Calculated properties

* glassy InGaZnO₄, O atom (bonded to 1 In, 1 Ga and 1 Zn; to 1 Ga and 2 Zn without the defect; 3.00 Å from the defect) at an O vacancy holding one H (charge +1; as H on metal; the missing O was bonded to 1 Ga and 2 Zn; nearest metals Zn at 1.9 Å, Zn at 2.1 Å, Ga at 2.1 Å, Zn at 2.8 Å and In at 3.3 Å): HSE06 on r2SCAN geometries (remark: such values missed their lab check; a learned potential made the glass; includes a lasting rearrangement of the glass) ¹⁷O quadrupolar coupling constant C_Q -3.74 MHz
* RP Sr₃Ti₂O₇, (001) film at +1% biaxial strain, space group I4/mmm, the ideal Ruddlesden-Popper cell's axes a ≤ b: PBEsol on r2SCAN+rVV10 geometries (remark: not checked against measurements) average Born effective charge of Sr along the a axis 2.43 e, bb component of the Born effective charge tensor averaged over Sr sites 2.43 e, mean Sr Born charge Z* parallel to the c axis 2.69 e, average Born effective charge of Ti along the a axis 6.97 e, bb component of the Born effective charge tensor averaged over Ti sites 6.97 e, mean Ti Born charge Z* parallel to the c axis 5.95 e
* Sc + Pb system (two neutral atoms in free space), lowest electronic state found, relative to the separate atoms: scalar-relativistic r2SCAN (remark: not checked against measurements; lacks spin-orbit coupling, which matters here) interatomic potential energy U(r) at r = 1 Å 191.5 eV, interatomic potential energy U(r) at r = 1.1 Å 128.5 eV, interatomic potential energy U(r) at r = 1.2 Å 87.42 eV, interatomic potential energy U(r) at r = 1.3 Å 59.56 eV, interatomic potential energy U(r) at r = 1.4 Å 40.59 eV, interatomic potential energy U(r) at r = 1.5 Å 27.45 eV
* cyclo-[CH₂CH₂CH₂CHCH] on Si-terminated Mo₃Si(110): rev-vdW-DF2 change in zero-point energy upon adsorption 0.01 eV, net QTAIM charge on the adsorbate -0.64 e, work-function difference between the surface with and without the adsorbate, one adsorbate per 1.35 nm² -0.44 eV, wavenumber of the stiffest harmonic adsorbate mode 3007 1/cm
* the aqueous cleavage of the Zn-O bond of Zn(OH)(H2O)2-OGa(OH)2(H2O) (a cluster model of an oxide of In, Ga, Zn or Sn, such as IGZO or ITO) by HF2⁻, 3 further explicit waters, etchant at 1 mol/L, a path on which the metal first binds the new group: ωB97M-V/C-PCM//B3LYP-D4 (remark: this method missed its lab check; the metal has fewer neighbors than in many solids, so may react far more easily than its film; the metal may hold too few waters; ωB97M-V's barriers on metals are below measured ones; forms with a further bridge, which can be much lower, were left out) largest free energy barrier at 25 °C measured from the reactants or any preceding minimum 16.8 kJ/mol, log10 of the Eyring rate constant per bond (s⁻¹) at 25 °C and 1 M etchant 9.9
* anatase cell of 8 TiO₂ units in which bismuth replaces 2 of the titanium atoms and 1 oxygen atom is missing, lowest arrangement found, stress-free, space group P-1, the ideal anatase cell's axes a ≤ b, single domain at 0 K and fixed strain: DFT (LDA) (remark: the same calculation in r2SCAN+rVV10 missed its lab check; the anatase cell is probably only metastable) average total (electronic + ionic) dielectric constant 35.2, static relative permittivity along the a axis 23.8, static dielectric constant along b 54.1, static k value in the c direction 27.7
* h-boron nitride, Na_B: G0W0@r2SCAN + r2SCAN+rVV10 relaxation energies (remark: the host's gap may be too narrow; not converged with the cell's size; not checked against measurements) ε(−/2−) − E_v 3.95 eV
* one Pt atom on free-standing pristine monolayer GaSe: HSE06+rVV10 on r2SCAN+rVV10 geometries (remark: the same calculation in r2SCAN+rVV10 missed its lab check) binding energy at the most stable site, relative to the free atom (positive = bound) 5.28 eV, E_TS − E_free atom for penetration through the sheet -3.12 eV
* the reaction CH2CHCHCH2* + O* → CH2CHCCH2* + OH* on Rh(211): optB88-vdW//rev-vdW-DF2 (remark: not checked against measurements) reaction energy at infinite separation of the adsorbed species 0.43 eV
* Co [P63/mmc], under a constant hydrostatic pressure of 4 GPa, in tension along [2-1-10], other stresses relaxed, stress and strain counted from the hydrostatic state: RPBE σ_true at 1% tensile strain 2.43 GPa, σ_true at 2.5% tensile strain 5.60 GPa, σ_true at 5% tensile strain 8.93 GPa, σ_true at 6.2% tensile strain 9.72 GPa, σ_true at 7% tensile strain 9.83 GPa, σ_true at 7.5% tensile strain 9.82 GPa
* wurtzite GaN with Mg on 25% of the cation sites and Ge on 25% of the cation sites, stress-free, one quasi-random Ga24Mg12Ge12N48 cell: hybrid DFT (HSE06) (remark: this method missed its lab check) calculated E_g (counting any defect levels) 2.46 eV
* clean (101̄0)-oriented AlN surface, surface N atom (bonded to 3 Al, and to Ga of the adsorbate; 0.1 Å above the adsorbate-free surface's top heavy atom; one of 2 alike) beside reacted GaMe3 (split into CH3Ga (on Al and N) and 2 × CH3 (on Al)), coverage 1.08 per nm²: r2SCAN ΔSCF on r2SCAN+rVV10 geometries (remark: its lab check passed, but had no case like this; other products may be lower) N 1s binding energy (referenced to the vacuum level of the adsorbate-free surface, calibrated to one measured line) 401.24 eV, N 1s core-level shift with respect to the substrate line 0.13 eV, N 1s CLS in the initial-state approximation, relative to the substrate peak 0.24 eV, final-state (screening) contribution to the N 1s binding energy shift from the substrate line -0.11 eV